| formula | space group | system | functional | remark | ionisation energy [eV] |
|---|---|---|---|---|---|
| (110)-oriented C<sub>16</sub>H<sub>14</sub>CaN<sub>2</sub>O<sub>4</sub> surface | C2/c, #15 | top layer half a plane of H, then H, from the bulk band edges | r2SCAN+rVV10 | - | 5.58 |
| (111)-oriented LuCu<sub>2</sub>O<sub>4</sub> surface | C2/c, #15 | top layer O, then LuO, from the bulk band edges | hybrid DFT (HSE06) | - | 6.45 |
| (010)-oriented Bi<sub>2</sub>AlSe<sub>2</sub>BrCl<sub>4</sub> surface | P-1, #2 | top layer half a plane of Br, then Cl, from the bulk band edges | hybrid DFT (HSE06) | - | 6.70 |
| Rb2PdC2 | P-3m1 | (21-30) surface, ending in Rb over PdC2, from the bulk band edges | hybrid DFT (HSE06) | - | 3.48 |
| (102)-oriented ErBi<sub>2</sub>O<sub>4</sub>Br surface | P4/mmm, #123 | top layer O, then O and Bi, from the bulk band edges | hybrid DFT (HSE06) | 4f levels left out | 6.32 |
| (11-1)-oriented FeP<sub>3</sub>O<sub>11</sub> surface | C2/c, #15 | top layer O, then half a plane of O, O, P, half a plane of O, O, O and P, from the bulk band edges | hybrid DFT (HSE06) | - | 10.80 |
| (100)-oriented Tl<sub>2</sub>Te<sub>3</sub> surface | C2/c, #15 | top layer Tl, then Te, from the bulk band edges | hybrid DFT (HSE06) | - | 4.42 |
| Ba<sub>5</sub>Nb<sub>2</sub>O<sub>9</sub>(O<sub>2</sub>) | C2/c, #15 | (001) surface plane, top layer half a plane of O, then Ba, from the bulk band edges | DFT (r2SCAN) | - | 3.06 |
| (100)-oriented CsI<sub>4</sub> surface | P2<sub>1</sub>/c, #14 | top layer half a plane of I, then half a plane of I and I, from the bulk band edges | r2SCAN+rVV10 | - | 6.11 |
| (101)-oriented In<sub>2</sub>Se<sub>2</sub>S surface | I4<sub>1</sub>md, #109 | top layer half a plane of In, then 3 Se, from the bulk band edges | hybrid DFT (HSE06) | - | 5.72 |
| ZnDyCsSe3 | Cmcm | (010) face, Cs termination above 2 Se, from the bulk band edges | r2SCAN+rVV10 | 4f levels left out | 3.07 |
| (110)-oriented cubic SrZrO<sub>3</sub> surface | Pm-3m, #221 | top layer half a plane of O, then SrZrO, from the bulk band edges | DFT (r2SCAN) | - | 6.17 |
| (001)-oriented Ba<sub>3</sub>Al<sub>2</sub>N<sub>4</sub> surface | Pnna, #52 | top layer 3 Ba, then 2 N, from the bulk band edges | hybrid DFT (HSE06) | The ionisation energy lies outside the usual range, so it may be wrong | 1.69 |
| (10-11)-oriented Sr<sub>3</sub>GaN<sub>3</sub> surface | P6<sub>3</sub>/m, #176 | top layer Sr, then N, from the bulk band edges | DFT (r2SCAN) | - | 2.39 |
| (20-1)-oriented ordered SnTe<sub>0.5</sub>Se<sub>1.5</sub> surface | Pm, #6 | top layer Se, then Te, from the bulk band edges | hybrid DFT (HSE06) | - | 5.72 |
| (10-2)-oriented LuTa<sub>3</sub>O<sub>9</sub> surface | P2<sub>1</sub>/m, #11 | top layer 2 O, then 2 O and O, from the bulk band edges | DFT (r2SCAN) | - | 7.96 |
| (110)-oriented CuAlTeSe surface | Cc, #9 | top layer Cu, then Te, from the bulk band edges | DFT (r2SCAN) | - | 4.95 |
| (110)-oriented AgCuGa<sub>2</sub>Se<sub>4</sub> surface | I-4, #82 | top layer Se, then CuGa, from the bulk band edges | hybrid DFT (HSE06) | - | 5.85 |
| (010)-oriented Ag<sub>2</sub>Te<sub>4</sub>O<sub>11</sub> surface | P-1, #2 | top layer half a plane of O, then half a plane of O and O, from the bulk band edges | DFT (r2SCAN) | - | 7.43 |
| (111)-oriented ZnNi(CN)<sub>4</sub> surface | P4<sub>2</sub>/mcm, #132 | top layer half a plane of Ni, then ZnCN, from the bulk band edges | DFT (r2SCAN) | - | 6.99 |
| (100)-oriented Y<sub>2</sub>Ag<sub>3</sub>BiS<sub>6</sub> surface | C2/m, #12 | top layer YAgS<sub>2</sub>, then YAgS<sub>2</sub>, from the bulk band edges | DFT (r2SCAN) | - | 4.86 |
| (001)-oriented KSn<sub>2</sub>Cl<sub>5</sub> surface | I4/mcm, #140 | top layer half a plane of Sn<sub>2</sub>Cl, then 2 Cl, from the bulk band edges | hybrid DFT (HSE06) | - | 6.50 |
| (11-20)-oriented MgMnGa<sub>2</sub>O<sub>6</sub> surface | R3, #146 | top layer O, then O, O and MgMnGa<sub>2</sub>, from the bulk band edges | hybrid DFT (HSE06) | - | 8.66 |
| (010)-oriented Ca<sub>2</sub>TaVO<sub>6</sub> surface | P2<sub>1</sub>/c, #14 | top layer 2 O, then Ca, from the bulk band edges | r2SCAN+U | - | 4.84 |